Calculated properties

Task: estimate the r2SCAN meta-GGA result for an O atom (bonded to 1 In and 2 Zn at 1.92 to 2.13 Å) in amorphous In-Ga-Zn-O (In:Ga:Zn = 1:1:4) (pristine, quenched model 6) (remark: such values missed their lab check; a learned potential made the glass).
Answer: ¹⁷O NMR quadrupolar coupling parameter C_Q 4.27 MHz and EFG asymmetry parameter η 0.70

Task: estimate the PBEsol ΔSCF on r2SCAN+rVV10 geometries result for a surface N atom (bonded to 2 H and Al, and to Sn of the adsorbate; donating an H bond to N; level with the adsorbate-free surface's top heavy atom) beside the adsorbed product of the step N-H* + Sn(NMe2)4 → N-Sn(NMe2)3* + HNMe2 on NH2/H-terminated AlN(10-10) (one NH2 on each top-layer Al, one H on each top-layer N) (adsorbed at an areal density of 1.08/nm²) (remark: its lab check passed, but had no case like this; the product may have lower forms).
Answer: binding energy E_b of the nitrogen 1s level with respect to the vacuum level of the surface without adsorbates (calibrated to one measured line) 402.05 eV and ΔBE(N 1s) vs. the substrate peak 1.11 eV

Task: estimate the HSE06 on r2SCAN geometries result for an O atom (bonded to 4 In at 2.12 to 2.39 Å) in amorphous oxide of In and Zn in the atomic ratio 5:1 (pristine, quenched model 3) (remark: such values missed their lab check; a learned potential made the glass; the sign means little, as η is near 1).
Answer: ¹⁷O NMR quadrupolar coupling parameter C_Q 2.82 MHz

Task: estimate the RPBE at r2SCAN's lattice result for a complex of F substituting for O and Sn substituting for Si in low quartz (silica) (charge 0, C1 symmetry, local vibrational mode: the only one, mainly a stretch of Si-F, in a phonon gap) (remark: its lab check passed, but had no case like this).
Answer: vibrational frequency in the harmonic approximation 904 cm⁻¹

Q: What does r2SCAN molecular dynamics give for the recoil ejection of MoF6S2 from the surface of 1L MoS2 + 5.7 F nm⁻² (single 0.5506 eV recoil event, entire MoF6S2 fragment knocked perpendicularly away from the surface, initially held by 1 Mo–S bond with its Mo atom 2.59 Å lower than the highest atom, lateral cell area 1.40 nm², 0 K)?
A: The maximum retarding force on the recoiling MoF6S2 fragment is 0.43 eV/Å, the height gain of the MoF6S2 at peak restoring force is 1.20 Å, the polar emission angle of MoF6S2 on clearing the surface is 10 degrees, the lateral KE of the ejected MoF6S2 as it comes clear is 0.00 eV, the KE_rot + KE_vib of MoF6S2 as it clears the surface is 0.02 eV and the slab kinetic energy as MoF6S2 clears the surface is 0.06 eV.

Q: What does scalar-relativistic LDA give for a single gas-phase pair of neutral Hf and Tl atoms (unrestricted formalism, lowest electronic state obtained) (remark: unlike r2SCAN's)?
A: The 2M_S at R = 1.6 Å is 1 and the 2M_S at R = 2.4 Å is 1.

Task: estimate the HISS + one-dimensional multiphonon theory with HSE06 coupling result for S substituting for O in ordered Hf0.5Zr0.5O2 (Pc) (O position, neighbour shell 2 Hf + 1 Zr averaging 2.11 Å, spin moment 0 μB at q = +4, 1 μB at q = +3, metastable at q = +4) (remark: it has rearranged away from the named sites; one charge is never the lowest (negative U); the host also self-traps holes; the repulsion is overstated; such values missed their lab check badly, and real capture can be far faster).
Answer: hole capture cross-section σ_p at room temperature via direct multiphonon emission, defect charge q = +3 before capture 1.8e-19 cm²

Task: estimate the r2SCAN meta-GGA result for O on C's site at the threading edge (a-type) dislocation in SiC (P63mc) (4H polytype, Burgers vector 1/3⟨11-20⟩, line along [0001], glide plane (1-100), lowest core structure found, one defect per 10.1 Å of line) (remark: not checked against measurements).
Answer: ε(+1/0) − E_VBM,bulk at the core 0.79 eV, charge transition level ε(+2/+1) in the bulk, relative to the VBM 1.70 eV and charge transition level ε(+1/0) in the bulk, relative to the VBM 1.96 eV

Task: estimate the r2SCAN meta-GGA result for interstitial O near the interface of Al2O3 on cation-terminated In0.5Ga0.5As(001) (6.0 Å into the In0.5Ga0.5As from interface 2, the lower cation-terminated (001) face of In0.5Ga0.5As against Al2O3, bonded to 1 As + 1 Ga + 1 In at charge +2, bonded to 2 Ga + 2 In at charge -2, Fermi level at the VBM of In0.5Ga0.5As, against O2 molecules) (remark: one site in one model; its depth differs with its charge; not checked against measurements).
Answer: formation energy for a defect charge of +2 -0.88 eV, formation energy for a defect charge of +1 -0.97 eV and formation energy for a defect charge of -2 0.25 eV

Task: estimate the rev-vdW-DF2 result for substitutional Br at the Mo site 1.7 Å below the Si-terminated (10-11) surface of hexagonal MoSi2 (Br displaced from the lattice site after relaxation) (remark: a host atom moved far off its site; metastable, as a structure with a displaced host atom lies lower).
Answer: signed vertical distance of Br above the clean slab's top atoms 0.34 Å, deviation of the bromine atom from the regular lattice position 2.36 Å, distance from the bromine atom to its nearest silicon neighbor 2.61 Å, distance from the bromine atom to its nearest molybdenum neighbor 2.66 Å, Bader effective charge of Br -0.50 e and maximum host-atom displacement 1.46 Å

Q: What does LAK on r2SCAN geometries give for an O atom (bonded to 3 Ga; 3.94 Å from the defect) at an O vacancy (charge 0; the missing O was bonded to 1 In and 2 Ga; nearest metals Ga at 1.7 Å, In at 1.8 Å, Ga at 2.4 Å, Ga at 3.4 Å and Ga at 3.4 Å) in amorphous oxide of In and Ga in the atomic ratio 1:2 (remark: such values missed their lab check; a learned potential made the glass; it may ionize in a larger cell)?
A: The ¹⁷O NMR quadrupolar coupling parameter C_Q is 5.92 MHz.

Task: estimate the r2SCAN meta-GGA result for Zr-doped Σ19 (116)[1-10] symmetric tilt grain boundary in bcc Mo (most favorable segregation site, 1 solute per 0.61 nm²).
Answer: nearest Mo neighbour distance from the Zr solute 2.72 Å, net atomic charge of the Zr solute (Bader) 1.47 e and zirconium solute atomic volume from Voronoi analysis 20.7 Å3

Task: estimate the r2SCAN meta-GGA result for a Zn atom (bonded to 4 O; to 5 O without the defect; 2.51 Å from the defect) at interstitial H (charge -1; as a hydroxyl; nearest metals Zn at 2.5 Å, In at 2.5 Å, Zn at 2.5 Å, In at 2.6 Å and Zn at 2.6 Å) in a-InGaZnO4 (cooling rate 3 K/ps) (remark: such values missed their lab check; a learned potential made the glass; it may ionize in a larger cell; metals trap two of the electrons, and in HSE06 such forms are almost never as stable as charge +1; includes a lasting rearrangement of the glass).
Answer: ⁶⁷Zn quadrupolar coupling constant C_Q -30.1 MHz and EFG asymmetry parameter η 0.44

Q: What does transition-state theory with Eckart tunneling on PW6B95-D3(BJ)//ωB97X-D3(BJ) give for the vapor-phase conversion of NbCl5 and GeH4 into NbHCl4 and GeH3Cl by exchange of ligands (remark: not checked against measurements)?
A: The common logarithm of the high-pressure limiting rate coefficient in cm³ molecule⁻¹ s⁻¹ at 100 °C is -24.8, the common logarithm of the high-pressure limiting rate coefficient in cm³ molecule⁻¹ s⁻¹ at 200 °C is -22.3, the common logarithm of the high-pressure limiting rate coefficient in cm³ molecule⁻¹ s⁻¹ at 300 °C is -20.7 and the common logarithm of the high-pressure limiting rate coefficient in cm³ molecule⁻¹ s⁻¹ at 400 °C is -19.5.

Q: What does rev-vdW-DF2 give for SiH3Cl* → SiH2Cl* + H* on Si-terminated TaSi2(10-12) with 11.8 Si/nm² preadsorbed (cell cross-section 1.53 nm^2) (remark: this method missed its lab check on clean surfaces' barriers)?
A: The E_a from the adsorbed reactant is 0.54 eV, the E_TS − E(separately adsorbed products) is 1.60 eV and the TS energy vs. gas-phase reactant is 0.11 eV.

Q: What does r2SCAN ΔSCF on HSE06 geometries give for an N atom (bonded to 3 Ga at 1.87 to 2.00 Å and 1 Al at 1.94 Å; 3.2 Å from the defect's centre; 1.0 Å into the Al0.25Ga0.75N from the interface at the Ga face (0001) of GaN) at an N vacancy (charge +3; 1.6 Å into the GaN from the interface at the Ga face (0001) of GaN) in a stack of coherent epitaxial film of Al0.25Ga0.75N on the (0001) surface of GaN (remark: atoms' shifts narrowly missed their lab check; one small model of the interface; the alloy is an ordered stand-in)?
A: The N 1s core-level shift relative to the same atom in the defect-free structure is 1.32 eV.

Task: estimate the ωB97M-V/C-PCM//B3LYP-D4 result for the aqueous cleavage of the Zn-O bond of Zn(OH)(H2O)2-OZn(OH)(H2O)2 (a cluster model of an oxide of In, Ga, Zn or Sn, such as IGZO or ITO) by two HF (explicit solvation by 3 extra waters, 1 molar etchant in preassociated form, bond from metal to entering group formed first) (remark: this method missed its lab check; the change with temperature is unreliable; the metal has fewer neighbors than in many solids, so may react far more easily than its film; the metal may hold too few waters; ωB97M-V's barriers on metals are below measured ones; forms with a further bridge, which can be much lower, were left out).
Answer: log₁₀(k_TST/s⁻¹) per bond (80 °C, [preassociated etchant] = 1 M) 5.5

Task: estimate the r2SCAN ΔSCF on HSE06 geometries result for an N atom (bonded to 3 Si at 1.74 to 1.85 Å; 3.0 Å from the defect's centre; 2.0 Å into the amorphous Si4O5N2 from the interface) at an N vacancy (charge +1; 1.6 Å into the amorphous Si4O5N2 from the interface) in a stack of Si4O5N2 layer on the (001) surface of silicon (remark: atoms' shifts narrowly missed their lab check; one small model of the interface).
Answer: nitrogen 1s binding energy minus its average over the interior of the amorphous Si4O5N2 lacking the defect 0.18 eV

Task: estimate the LAK on r2SCAN geometries result for an O atom (bonded to 1 In and 2 Ga; to 3 Ga without the defect; 2.91 Å from the defect) at an O vacancy holding one H (charge -1; as H on metal; the missing O was bonded to 1 In and 2 Ga; nearest metals In at 1.9 Å, Ga at 2.0 Å, Ga at 2.8 Å, Ga at 3.5 Å and Ga at 3.6 Å) in amorphous oxide of In and Ga in the atomic ratio 1:5 (remark: such values missed their lab check; a learned potential made the glass; it may ionize in a larger cell; metals trap two of the electrons, and in HSE06 such forms are almost never as stable as charge +1).
Answer: ¹⁷O NMR quadrupolar coupling parameter C_Q 4.77 MHz

Task: estimate the DD-RSH-CAM result for Cd substituting for Nb in B-niobium(V) oxide (C2/c).
Answer: triple acceptor level (2-/3-) above E_v 2.20 eV and triple acceptor level (2-/3-) below E_c 2.62 eV

Q: What does r2SCAN ΔSCF on r2SCAN+rVV10 geometries give for a surface Ge atom (bonded to 2 Ge and Si, and to W of the adsorbate; 0.5 Å below the adsorbate-free surface's top heavy atom) beside reacted WF6 (split into F5W (on Ge and Si) and F (on Si)) on clean p(2×2)-reconstructed Si0.5Ge0.5(100) surface with asymmetric dimers (adsorbed at an areal density of 0.82/nm²) (remark: its lab check passed, but had no case like this; one random arrangement of the alloy; a 3p hole stands in for the 3d one; other products may be lower; less sure, as electrons probably drifted into a level that the hole pulls down)?
A: The binding energy E_b of the germanium 3d5/2 level with respect to the vacuum level of the surface without adsorbates (calibrated to one measured line) is 34.08 eV, the ΔBE(Ge 3d5/2) vs. the substrate peak is 0.16 eV and the ΔBE_final(Ge 3d5/2) vs. substrate peak is -0.10 eV.

Task: estimate the HSE06 on r2SCAN geometries result for a Ga atom (bonded to 4 O at 1.85 to 1.89 Å) (the lower in coupling of 2 such) in amorphous oxide of In and Ga in the atomic ratio 1:1 (pristine, quenched model 5) (remark: such values missed their lab check; a learned potential made the glass).
Answer: ⁷¹Ga C_Q -10.3 MHz

Q: What does HISS give for a complex of Ge substituting for Ga and Li substituting for Ga in gallium nitride (net spin moment: 1 μB for charge 0, 0 μB for charge -1) (remark: this method missed its lab check)?
A: The acceptor level (0/-) above E_v is 1.23 eV and the acceptor level (0/-) below E_c is 2.83 eV.

Q: What does PBE0-D3(BJ) on r2SCAN+rVV10 geometries give for the reaction Si-Si + HCl → Si-Cl + H-Si of one molecule with one Si-Si bond in SiN:H (Si-rich, amorphous, H content 13 at.%, model Si52N56H16) (lowest among the bonds of this kind examined) (remark: barely checked against measurements; the glass is a bond-switching model; probably about 0.2 eV too low, to judge by coupled cluster on molecules; the molecule may have easier ways to react; the attacked bond doesn't fully break; a higher saddle may lie on the way)?
A: The ΔE‡ (relative to the separated gas molecule and glass) is 0.78 eV.

Task: estimate the harmonic transition-state theory on RPBE//rev-vdW-DF2 result for the reaction HI* → H* + I* on Ir(111) precovered with 1.9 (Cp) per nm² (cell cross-section 1.61 nm^2) (remark: the layer has a lower arrangement that the search missed; counts from the reactant's rearranged layer; the top may be too high, as its layer is in a higher form than the reactant's; any barrier to entering the layer is left out; the saddle is mainly another motion than the bond's breaking).
Answer: log10(reaction probability per collision from the gas) at 300 °C, site blocking by the layer ignored -5.7

Task: estimate the one-shot HSE06 on r2SCAN+rVV10 orbitals and geometries result for an M-phase (P21/c) HfO2 (-111) film with 6 layers of metal ions and vacuum on both sides (unpassivated, 44 Å² cell containing 2 Dy_Hf and 1 oxygen vacancy, dopants in the second cation layer from the surface) (remark: not checked against measurements; includes a move of the O vacancy to the surface; the k-mesh can miss a band edge; 4f levels left out).
Answer: electron affinity (EA) at the face closest to the dopants 1.74 eV

Q: What does binary-encounter-Bethe (BEB) theory on G0W0 levels//ωB97X-D3(BJ) give for gaseous Ti(OtBu)3 (name: tris(tert-butoxo)titanium) (remark: not checked against measurements)?
A: The total ionization cross section at an incident electron energy of 8 eV is 0.0877 Å², the total ionization cross section at an incident electron energy of 10 eV is 0.297 Å², the total ionization cross section at an incident electron energy of 12 eV is 1.46 Å², the total ionization cross section at an incident electron energy of 15 eV is 5.56 Å², the total ionization cross section at an incident electron energy of 20 eV is 15.5 Å² and the total ionization cross section at an incident electron energy of 30 eV is 29.9 Å².

Q: What does LAK on r2SCAN geometries give for an O atom (bonded to 3 In; 3.36 Å from the defect) at interstitial H (charge +1; as a hydroxyl; nearest metals In at 2.4 Å, In at 2.7 Å, In at 2.8 Å, In at 2.9 Å and In at 3.7 Å) in amorphous In2O3 (remark: such values missed their lab check; a learned potential made the glass)?
A: The ¹⁷O NMR quadrupolar coupling parameter C_Q is 3.35 MHz.

Task: estimate the r2SCAN meta-GGA result for an O atom (bonded to 4 Zn; 3.77 Å from the defect) at an O vacancy (charge +2; the missing O was bonded to 4 Zn; nearest metals Zn at 2.0 Å, Zn at 2.2 Å, Zn at 2.6 Å, Zn at 2.9 Å and Zn at 3.3 Å) in amorphous oxide of Ga and Zn in the atomic ratio 1:5 (remark: such values missed their lab check; a learned potential made the glass; the sign means little, as η is near 1).
Answer: ¹⁷O NMR quadrupolar coupling parameter C_Q -1.47 MHz and EFG asymmetry parameter η 0.99

Q: What does DD-PBE0 on HSE06 geometries give for S on O's site next to Y on Hf's site in monoclinic HfO2 (P21/c) (charge 0, spin 1/2, on the O site with 3 Hf at a mean 2.08 Å, about C1 symmetry, nucleus: Y with 6 O at 2.16 to 2.32 Å and 1 S at 2.90 Å, part of the defect, 2.9 Å from the atom with the most spin) (remark: this charge is never the stable one)?
A: The ∫(ρ↑ − ρ↓) dV over the atom's Voronoi cell is 0.021 electrons.

Task: estimate the RPBE//r2SCAN+rVV10 result for the reaction H2S(g) → S(surface) + H2(g) on S-covered Rh(111) at a coverage of 8.0 S atoms/nm², starting from the clean surface (0.75 nm^2 surface supercell) (remark: r2SCAN+rVV10 missed its lab check; r2SCAN+rVV10's magnetism here may be an artefact).
Answer: cumulative average reaction energy up to this coverage, starting from zero -1.17 eV

Q: What does a mean-field microkinetic model on optB88-vdW//rev-vdW-DF2 (worse than guessing on published processes) give for thermal ALD of Ti5Si3 on Si/Ti-terminated Ti5Si3(0001) from Ti(N(CH3)2)2Cl2, then SiH2I2 (doses: 10 Pa for 2 s then 100 Pa for 10 s, with 5 s purges) (remark: this model missed its lab check; growth from the precursor alone may be false; the model has no sink for the precursor's carbon, so any that stays limits growth; some by-products' volatility is assumed; etching, with solid SiC favoured; that may be false, as this functional puts deposition too far uphill; the amount may depend on the film's assumed reach; the precursor alone deposits more if its residues can form a compound; etching may be this functional's error)?
A: The net Si growth per cycle at 400 °C is -5.6 atoms/nm² and the net Ti growth per cycle at 400 °C is -9.4 atoms/nm².